First-principles data

## fluorine-on-oxygen substitutional defect in InGaZnO₄ (amorphous), site: O, original bonds: O–In 2.05 Å, O–In 2.06 Å, O–In 2.12 Å
DD-PBE0 results
remark: a learned potential made the glass; not checked against measurements; one site in one model
Fermi level, counted upwards from the conduction band minimum, at which the ion takes two electrons and parts into a neutral O vacancy and a distant ion (charge +1): 0.03 eV

## O-site F in amorphous Ga-Zn mixed oxide ([Ga]:[Zn] = 5:1), site: O, original bonds: O–Ga 1.85 Å, O–Ga 1.85 Å, O–Ga 1.89 Å
r2SCAN meta-GGA results
remark: a learned potential made the glass; not checked against measurements; one site in one model; it settled at another place or with other bonds
Fermi level, counted upwards from the conduction band minimum, at which the ion takes two electrons and parts into a neutral O vacancy and a distant ion (charge +1): 0.04 eV

## O-site F in amorphous In-Zn mixed oxide ([In]:[Zn] = 1:2), threefold O site in the pristine host, with Zn at 1.88 Å and In at 2.03 and 2.05 Å
DD-PBE0 results
remark: a learned potential made the glass; not checked against measurements; one site in one model
Fermi level, counted upwards from the conduction band minimum, at which the ion takes two electrons and parts into a neutral O vacancy and a distant ion (charge +1): 0.08 eV

## F_O in amorphous In-Ga-Zn-O (In:Ga:Zn = 1:3:2), at an O site with original bond lengths of 1.86, 1.87 and 2.19 Å (Ga–O) and 2.30 Å (In–O)
HSE06 (relaxed in HSE06) results
remark: a learned potential made the glass; not checked against measurements; one site in one model
Fermi level, counted upwards from the conduction band minimum, at which the ion takes two electrons and parts into a neutral O vacancy and a distant ion (charge +1): 0.07 eV

## Cl on O's site in amorphous In-Ga-Zn oxide (In:Ga:Zn = 3:2:1), at an O site originally bonded to Ga at 1.86 Å, Ga at 1.95 Å, In at 2.15 Å
DD-PBE0 results
remark: a learned potential made the glass; not checked against measurements; one site in one model; includes a lasting rearrangement of the glass
Fermi level, counted upwards from the conduction band minimum, at which the ion takes two electrons and parts into a neutral O vacancy and a distant ion (charge +1): 0.71 eV

## F_O in amorphous In-Ga-Zn-O (In:Ga:Zn = 1:1:2), O site, d(O–Zn) = 1.93, 2.01, 2.11 Å and d(O–In) = 2.08 Å in the defect-free cell
r2SCAN meta-GGA results
remark: a learned potential made the glass; not checked against measurements; one site in one model; includes a lasting rearrangement of the glass
Fermi level, counted upwards from the conduction band minimum, at which the ion takes two electrons and parts into a neutral O vacancy and a distant ion (charge +1): 0.31 eV

## O-site Cl in amorphous In-Ga mixed oxide ([In]:[Ga] = 1:2), site: O, original bonds: O–Ga 1.87 Å, O–Ga 1.88 Å, O–Ga 2.04 Å
HSE06 hybrid DFT results
remark: a learned potential made the glass; not checked against measurements; one site in one model
Fermi level, counted upwards from the conduction band minimum, at which the ion takes two electrons and parts into a neutral O vacancy and a distant ion (charge +1): 0.59 eV

## O-site F in amorphous In-Ga mixed oxide ([In]:[Ga] = 1:5), O site originally coordinated by two Ga at 1.87 and 1.89 Å and one In at 2.13 Å
HISS results
remark: a learned potential made the glass; not checked against measurements; one site in one model
Fermi level, counted upwards from the conduction band minimum, at which the ion takes two electrons and parts into a neutral O vacancy and a distant ion (charge +1): 0.15 eV

## O-site F in amorphous In-Ga mixed oxide ([In]:[Ga] = 3:1), fourfold O site in the pristine host, with Ga at 1.95 Å and In at 2.14, 2.26 and 2.45 Å
DD-PBE0 results
remark: a learned potential made the glass; not checked against measurements; one site in one model; includes a lasting rearrangement of the glass
Fermi level, counted upwards from the conduction band minimum, at which the ion takes two electrons and parts into a neutral O vacancy and a distant ion (charge +1): 0.67 eV

## Cl on O's site in amorphous Ga-Zn oxide (Ga:Zn = 1:2), at an O site originally bonded to Ga at 1.83 Å, Ga at 1.85 Å, Zn at 1.99 Å
HSE06 (relaxed in HSE06) results
remark: a learned potential made the glass; not checked against measurements; one site in one model; includes a lasting rearrangement of the glass
Fermi level, counted upwards from the conduction band minimum, at which the ion takes two electrons and parts into a neutral O vacancy and a distant ion (charge +1): 0.12 eV

## F_O in amorphous In-Ga-Zn-O (In:Ga:Zn = 3:1:1), avg. over sites
HISS results
remark: a learned potential made the glass; not checked against measurements; the sites that gave a value needn't be typical; some of the neutral vacancies are shallow in r2SCAN, and may ionise in a larger cell
Fermi level, counted upwards from the conduction band minimum, at which the ion takes two electrons and parts into a neutral O vacancy and a distant ion (charge +1): 0.54 eV

## F on O's site in amorphous In-Ga oxide (In:Ga = 2:1), mean over 3 sites with 2 In + 2 Ga around the replaced O
HSE06 hybrid DFT results
remark: a learned potential made the glass; not checked against measurements; the sites that gave a value needn't be typical; some of the neutral vacancies are shallow in r2SCAN, and may ionise in a larger cell
Fermi level, counted upwards from the conduction band minimum, at which the ion takes two electrons and parts into a neutral O vacancy and a distant ion (charge +1): 0.85 eV